DFT results

crystal, space group, system, theory, remark, result
acid dissociation [Ru(C2O4)(H2O)4] ⇌ [Ru(C2O4)(OH)(H2O)3]⁻ + H⁺ in water, -, "ligand, in any protonation state: oxalate", PBE0-D3(BJ)/SMD//B3LYP-D4 with no outer waters and a literature proton hydration energy, the same calculation in ωB97M-V/SMD missed its lab check; the method's mean absolute error on like measurements is 4.1 log units, pKa (25 °C) 13.6
zinc-blende InP, F-43m, "C on P's site next to Cd on In's site, charge -1, spin 1/2, about C3v symmetry, nucleus: C with 3 In at 2.23 Å, part of the defect and with the most spin", r²SCAN on HSE06 geometries, in a test radical the isotropic part was over 25% off the all-electron value, isotropic ¹³C hyperfine coupling constant 139 MHz; dipolar ¹³C hyperfine coupling constant T (A∥ = a_iso + 2T) 53.0 MHz
amorphous Ga2O3 (a-Ga2O3), -, "Ga atom (bonded to 5 O at 1.84 to 2.25 Å), defect-free, quenched sample 6", r²SCAN with semicore states, such values missed their lab check; a learned potential made the glass, C_Q(⁷¹Ga) -13.4 MHz
p(2×2) asymmetric-dimer phase of clean Si0.5Ge0.5(100), -, "surface Si atom (bonded to Si and 2 Ge, and to C of the adsorbate; 0.5 Å below the adsorbate-free surface's top heavy atom) beside intact adsorbed RuCp2, coverage 0.82 per nm²", PBEsol ΔSCF on r²SCAN+rVV10 geometries, "its lab check passed, but had no case like this; one random arrangement of the alloy; partly dissociated, with a bond stretched by over 18%", "Si 2p3/2 binding energy (referenced to the vacuum level of the adsorbate-free surface, calibrated to one measured line) 104.25 eV; Si 2p3/2 core-level shift with respect to the substrate line -0.05 eV"
monoclinic HfO2, -, "sulfur at the oxygen position paired with the hydrogen interstitial (S_O–H_i), on the O site with 3 Hf neighbours at a mean 2.08 Å, net spin 1 μB at charge +2 and 0 μB at charge +1", DD-r²SCAN, it has rearranged away from the named sites; one charge is never the lowest (negative U), ΔQ (+2/+1) 2.97 amu^½ Å; largest shift in atomic position between the relaxed +2 and +1 charge states 0.29 Å
the reactant complex of the gas-phase protolysis Ni(acac)2 + (CH3)3CNH2 → Ni((CH3)3CNH)(acac) + Hacac, -, "triplet; Hacac: acetylacetone (enol), acac: acetylacetonate", ωB97X-V, -, Hirshfeld group charge Q of the atoms originating from the first reactant -0.21 e; excess of spin-up over spin-down electrons on the first reactant's atoms 1.94
Ru(0001) with a quarter monolayer of atomic oxygen adsorbed at hcp hollows in a (2×2) arrangement, -, "C atom (bonded to 3 H and C) of intact adsorbed BuPO3H2, coverage 0.57 per nm²", RPBE ΔSCF on r²SCAN+rVV10 geometries, not checked against measurements, "core-level C 1s binding-energy shift (relative to C bonded to 3 H and C in gaseous BuPO3H2, after adding the adsorbate-free surface's work function) -1.33 eV"
the reaction CH3C(CH)OH* → CH3C(CH)O* + H* on Al-terminated NiAl(100), -, -, r²SCAN+rVV10//rev-vdW-DF2, not checked against measurements, reaction energy with each species adsorbed separately -1.68 eV